[rev-vdW-DF2//r²SCAN+rVV10] clean Si(001)-(2×1) capped with a single atomic layer of Ge, reaction Si2H6(g) → Si2H5* + H* (dissociative adsorption) at the two atoms of one dimer (bare Ge and bare Ge), 2.36 nm² cell (remark: r2SCAN+rVV10 missed its lab check on barriers): barrier height referenced to the adsorbed state = 0.61 eV, apparent barrier referenced to separated reactants = 0.09 eV, reverse activation barrier Ea(rev) = 1.60 eV, Ea,overall (largest energy increase from any state to a later one) = 0.61 eV